Computed values

According to HSE12s, Fe6NbGe4Si2 (P6/mmm, no. 191) has a computed band gap of 0.0 eV.
At the HSE12 level, NiSe2 (C2/m, no. 12) ((001) biaxial strain, ε = +1.2%) shows a computed band gap of 0.0 eV.
According to DFT-LDA, Ru2CeMgP2 (P-3m1, no. 164) has a computed band gap of 0.0 eV.
At the optB88-vdW level, Mo3Ti (Fm-3m, no. 225) (under an applied pressure of 5 GPa) shows a computed band gap of 0.0 eV.
According to HSE, Lu2YLa3O9 (P3m1, no. 156) ([0001] axis strained uniaxially by +1%) has a computed band gap of 5.3 eV.
According to GGA-PBEsol, Ag4La5Si (P4/mmm, no. 123) has a computed band gap of 0.0 eV.
According to evGW0@r²SCAN, Ga5H9 (I4mm) has a computed band gap of 4.9 eV.
At the HSE06+D3 level, IF5 (Cmc21) (+2% biaxial strain in the (001) plane) shows a computed band gap of 6.6 eV.
According to GGA-PBEsol, NbAlF5 (Immm) (on the lattice of VAlF5) (remark: doubtful: a missing or small moment may come from starting with too little spin, or none) has a computed band gap of 0.0 eV.
Measurements on MgTe (phase not stated) find a band gap of 3.6 eV. At the M11 level, MgTe (Fm-3m) shows a computed band gap of 5.9 eV.
According to HISS, C9H6AuClN3PS3 (P-1, no. 2) (under an applied pressure of 6 GPa) has a computed band gap of 3.8 eV.
At the DFT-LDA level, Ga4NP3 (P3m1, no. 156) (under an applied pressure of 6 GPa) shows a computed band gap of 0.0 eV.